Computed values

H2O + SiH2(OH)(OSiH3) reaction yielding SiH2(OH)2 + SiH3(OH) in water, undissociated molecules at 1 mol/L in pure water, no explicit solvent by DLPNO-CCSD(T)/CBS//B3LYP-D4 plus ωB97M-V/SMD solvation (remark: checked against only a few measurements) → Gibbs free energy change for the reaction at 25 °C 7.5 kJ/mol
the aqueous reaction Si(CH3)3(NHSi(NH2)3) + H2O → Si(CH3)3(NH2) + Si(OH)(NH2)3, undissociated molecules at 1 mol/L in pure water, no explicit solvent by ωB97M-V/C-PCM//B3LYP-D4 (remark: checked against only a few measurements) → Gibbs free energy change for the reaction at 25 °C -47.4 kJ/mol
aqueous reaction HF + H7F2N3Si3 (SMILES F[Si]1(F)N[SiH2]N[SiH2]N1) → SiF3(NHSiH2NHSiH2NH2), undissociated molecules at 1 mol/L in pure water, no explicit solvent by PBE0-D3(BJ)/SMD//B3LYP-D4 (remark: checked against only a few measurements; the continuum hydrates HF too weakly) → Gibbs free energy change for the reaction at 25 °C -37.8 kJ/mol
aqueous reaction between HF and the [Si(OH)3(BH3)]⁻ anion yielding SiF(OH)3 and [BH4]⁻, undissociated molecules at 1 mol/L in pure water, no explicit solvent by LC-ωPBE-D3(BJ)/SMD//B3LYP-D4 (remark: ωB97M-V favors borates' fluorination far too much, to judge by measurements; the continuum hydrates HF too weakly) → Gibbs free energy change for the reaction at 25 °C -135.6 kJ/mol
the aqueous reaction HCl + Ga(OH)2(NHGa(OH)2(H2O))(H2O) → Ga(OH)2(NH2)(H2O) + GaCl(OH)2(H2O), undissociated molecules at 1 mol/L in pure water, no explicit solvent by r2SCAN-D4/SMD//B3LYP-D4 (remark: checked against only a few measurements) → Gibbs free energy change for the reaction at 25 °C -72.7 kJ/mol
the aqueous reaction H2O2 + GeH4 → H2O + GeH3(OH), undissociated molecules at 1 mol/L in pure water, no explicit solvent by ωB97M-V/SMD//B3LYP-D4 (remark: checked against only a few measurements) → Gibbs free energy change for the reaction at 25 °C -356.0 kJ/mol, electronic energy change of the reaction -372.4 kJ/mol
H2O + GeHF(SiH3)2 reaction yielding H2 + GeF(OH)(SiH3)2 in water, undissociated molecules at 1 mol/L in pure water, no explicit solvent by r2SCAN-D4/SMD//B3LYP-D4 (remark: checked against only a few measurements) → Gibbs free energy change for the reaction at 25 °C -20.9 kJ/mol
reaction of Zr(OH)3(OZr(OH)3) with HCl in water to yield ZrCl(OH)3 and Zr(OH)4, undissociated molecules at 1 mol/L in pure water, no explicit solvent by PBE0-D3(BJ)/SMD//B3LYP-D4 (remark: checked against only a few measurements) → Gibbs free energy change for the reaction at 25 °C -38.6 kJ/mol